PBEsol gives La3NiAg2 (#123) a density of states within about 0.2 eV of the Fermi level of 1.077 states/eV per atom, a shear modulus (Hill average) of 11.22 GPa, a Young's modulus (Hill average) of 31.72 GPa, an elastic constant C11 of 74.35 GPa, an elastic constant C12 of 51.91 GPa and an elastic constant C13 of 55.38 GPa.
PBEsol predicts that LaLuY2O6 (#6) (under uniaxial strain of -1% in the [100] direction) has a static dielectric constant of 20.
PBEsol predicts that IrRhP2S2 (#4) has a bulk modulus of 199 GPa.
PBEsol gives La2SSeH2 (#164) a mean electronic relative permittivity of 8.116, a long-wavelength refractive index (mean over directions) of 2.849 and a birefringence (extraordinary less ordinary index) of -0.049.
PET-OMAD-S (machine-learned potential) predicts that MgCdZn2Te2S2 (#3) has a shear modulus (Hill average) of 19.44 GPa, a Young's modulus (Hill average) of 51.79 GPa, a highest zone-centre vibration of the computed cell of 320.2 cm⁻¹, an energy of mixing from MgCdZn2S4 and MgCdZn2Te4 in the P-42m structure of 46.58 meV/atom, a Poisson's ratio (Hill average) of 0.332 and a longitudinal speed of sound in a polycrystal of 4.037 km/s.
HSE06 gives CuSc4C2S (#187) a density of states within about 0.2 eV of the Fermi level of 0.316 states/eV per atom.
LDA predicts that AgCuSn (#139) has a lowest optical phonon at the zone centre (negative if imaginary) of 65.67 cm⁻¹.
PBEsol predicts that Cd3ZnS2Te2 (#160) has a lowest optical phonon at the zone centre (negative if imaginary) of 24.64 cm⁻¹.
r²SCAN gives Sc2GeO5 (#36) (with the lattice vectors of Sc2SiO5) (remark: without LO-TO splitting) a highest zone-center phonon frequency of 920 cm⁻¹.
r2SCAN+D3(BJ) gives HfTi4S3Se7 (#156) a density of states within about 0.4 eV of the Fermi level of 0.284 states/eV per atom.
r²SCAN predicts that Pb2SeTe (#129) ((001) in-plane biaxial strain of +0.8%) (remark: without LO-TO splitting) has a highest zone-center phonon frequency of 124 cm⁻¹.
PBEsol predicts that BeZn5S4Te2 (#156) has a mean electron effective mass of 0.16 electron masses.
evGW0@r2SCAN gives Li3PSe4 (#31) a calculated band gap of 3.8 eV.
SOGGA predicts that Na2PbHgCl6 (R3) (+1.5% uniaxial strain along [1-100], other dimensions held) has a calculated band gap of 2.2 eV.
r²SCAN gives Ba2ZnTeO6 (#225) a static dielectric constant of 18.
r²SCAN gives MgHg2Se3 (Cm) a calculated band gap of 0.5 eV.
r2SCAN+D3(BJ)+SOC gives BaSrSi4 (#71) a density of states within about 0.2 eV of the Fermi level of 0.494 states/eV per atom.
r²SCAN gives AlZr (#129) a density of states within about 0.2 eV of the Fermi level of 0.826 states/eV per atom, a mean Fermi velocity of 3.971 10⁵ m/s, a Drude plasma energy (mean over directions) of 5.316 eV, a Drude plasma energy (in the basal plane) of 6.033 eV, a Drude plasma energy (along c) of 3.463 eV and a resistivity times mean free path, ρλ (mean over directions) of 9.714 10⁻¹⁶ Ω m².
r²SCAN gives InAlPAs (#17) a formation energy of -0.5 eV per atom.
PET-OMat-S+D3(BJ) (machine-learned potential) predicts that Hg2Te2Se3S (#8) (remark: without LO-TO splitting) has a highest zone-center phonon frequency of 279 cm⁻¹.
HSE06 gives Ta2WMoC4 (Pmm2) (on the lattice of Ta2WMoN4) a density of states within about 0.2 eV of the Fermi level of 0.385 states/eV per atom.
AK13 gives SrCd2As2O8 (#148) (remark: doubtful) a hole mass (harmonic mean over directions) of 5.615 m_e.
MACE-MPA-0+D3(BJ) (machine-learned potential) gives Li2CdSnS4 (#121) ((001) in-plane biaxial strain of -3%) an energy relative to the unstrained cell of 6.874 meV/atom and a mean in-plane stress, positive in tension of -1.724 GPa.
PBEsol gives Rb2CdZnBi2 (#187) a bulk modulus of 21 GPa.